Calculated properties

## SiP2O6F2 (space group P-3), -0.75% biaxial strain in the (0001) plane
rev-vdW-DF2 results
average electron effective mass: 0.56 m0

## rhombohedral LaClAt<sub>2</sub> (space group R3m)
HSE06+D3 results
average electron effective mass: 0.69 m0

## cubic PbTi<sub>2</sub>SnO<sub>6</sub> (space group Fm-3m)
PBEsol results
remark: doubtful
average electron effective mass: 0.64 m0

## MgGaF5 (space group C2/c)
HSE06 results
average electron effective mass: 0.56 m0

## monoclinic C<sub>5</sub>H<sub>4</sub>O<sub>3</sub> (space group P2<sub>1</sub>/c), pressurized to 2 GPa
rVV10 results
remark: doubtful
average electron effective mass: 2.62 m0

## rhombohedral YInSe<sub>3</sub> (space group R3m)
LDA results
average electron effective mass: 0.19 m0

## trigonal Ho<sub>2</sub>CN<sub>2</sub>O<sub>2</sub> (space group P-3m1), pressurized to 5 GPa
HSE06 results
average electron effective mass: 0.68 m0

## CaGeO<sub>3</sub> wollastonite (space group P-1), (001) biaxial strain, ε<sub>∥</sub> = +2.4%, ε<sub>⊥</sub> = 0
PBEsol results
average electron effective mass: 0.44 m0

## C6H14N2Te10 (space group P-1), -1.6% uniaxial strain along [100]
rVV10 results
average electron effective mass: 0.49 m0

## monoclinic Ga<sub>6</sub>AlInAs<sub>7</sub>Sb (space group Cm), uniaxial strain ε = -0.5% along [001]
r2SCAN results
average electron effective mass: 0.06 m0

## PbCa3O4 (space group Pm-3m)
PBEsol results
average electron effective mass: 0.70 m0

## rhombohedral Ni<sub>3</sub>ZnO<sub>7</sub> (space group R-3), (0001)-plane biaxial strain: +2%
r2SCAN results
average electron effective mass: 1.67 m0

## Mg2SiO4 (space group P-3m1), -1.6% biaxial strain in the (0001) plane
rMS-RPBEl results
average electron effective mass: 0.41 m0

## Ta2O5 (space group Pbam), -2% uniaxial strain along [100]
PBEsol results
average electron effective mass: 0.70 m0

## rhombohedral Ag<sub>6</sub>SbPS<sub>6</sub> (space group R3)
PBEsol+D3(BJ) results
remark: doubtful: the gap is so narrow that the bands may be inverted
average electron effective mass: 0.49 m0

## hexagonal MgCdZnSe<sub>3</sub> (space group P6<sub>3</sub>mc)
r2SCAN results
average electron effective mass: 0.14 m0

## cubic Ti<sub>4</sub>IrRh<sub>3</sub>As<sub>4</sub> (space group P-43m)
PBEsol results
average electron effective mass: 0.59 m0

## trigonal Sr<sub>3</sub>Mg<sub>2</sub>Ag<sub>2</sub>As<sub>4</sub> (space group P-3m1)
r²SCAN+rVV10 results
remark: doubtful
average electron effective mass: 0.06 m0

## CsCl-type SrO, pressurized to 5 GPa
rSCAN results
average electron effective mass: 0.50 m0
measured: SrO (Fm-3m) at ambient pressure: electron mass 0.77 m_e (polaron, Hall mobility)

## tetragonal Tl<sub>2</sub>NbO<sub>3</sub>F (space group I4mm), -1.5% axial strain along [100] at fixed cross-section
SCAN+rVV10 results
remark: doubtful
average electron effective mass: 0.47 m0

## orthorhombic KHg<sub>2</sub>Cl<sub>5</sub> (space group Immm)
r2SCAN results
average electron effective mass: 0.33 m0

## SrZrF6 (space group R-3)
r2SCAN results
remark: doubtful
average electron effective mass: 3.37 m0

## orthorhombic ZrTiO<sub>4</sub> (space group Pmmm)
r2SCAN results
remark: doubtful
average electron effective mass: 0.96 m0

## BaZrO3 (space group I4/mcm), +4.5% shear strain between [100] and [001]
PBEsol results
average electron effective mass: 0.52 m0